C6H18B10O2 in P-1, (111) surface
functional: the study of adsorption in HSE06+D4 (starting from r²SCAN+rVV10's structures)
adsorption energy of CO by HSE06+D4: -0.14 eV

beta-MoSi₂ in P6₂22, No. 180
functional: HSE06
calculated band gap: 0.54 eV

Ge1 Ho1 Ti1 in P4/nmm, No. 129
functional: r²SCAN
elongation of the equilibrium shape: 1
flatness of the equilibrium shape: 1.63
share of the equilibrium shape on its main form of face: 49.3 %
mean surface energy of the equilibrium shape: 1.22 J/m²
formation energy of a 5 nm particle: -0.596 eV per atom
sphericity of the equilibrium shape: 0.87

Ga1 O4 Ta1 in C2/m, No. 12, (001) slab
functional: the study of adsorption in HSE06+D4 (starting from r²SCAN's structures)
adsorption energy of OH by HSE06+D4: 1.93 eV

Ge1 Pt1 Se1 in Pca2₁, No. 29
functional: r²SCAN+rVV10
binding energy of a hydrogen-like donor: 4.4 meV
orbital radius of a hydrogen-like donor: 68.1 Å
static permittivity that screens a point charge: 23.9

MgZnO2 in P3m1
functional: r²SCAN+rVV10
shear modulus: 45 GPa
Young's modulus: 122 GPa

PbBi2TeSe3 in P21/m
functional: HSE06
calculated least direct gap: 1.15 eV

Mo1 N2 Ti1 in P6₃/mmc, No. 194, (101̄2) slab
functional: r²SCAN
surface energy: 1.15 J/m2

Fe5 Pt3 in P4/mmm, No. 123
functional: r²SCAN
remark: the magnetic order is undecided
net magnetic moment: 2.04 μB/atom

Ca2 Ge2 O10 Ti1 Zr1 in P1̄, No. 2, (100) slab
functional: r²SCAN
surface energy: 0.99 J/m2

Al1 Co6 Si1 in P4/mmm, No. 123, dilute Rh impurity
functional: r²SCAN
heat of solution of Rh: -0.42 eV
heat of solution of Rh at saturation: 0.80 eV
change of volume by one atom of Rh: 4.8 Å³

Zr6C2N in P-3m1
functional: r²SCAN
density: 6.30 g/cm³
energy above competing phases: 39 meV/atom
cohesive energy: 6.95 eV/atom
states at Fermi level: 0.43 per eV per atom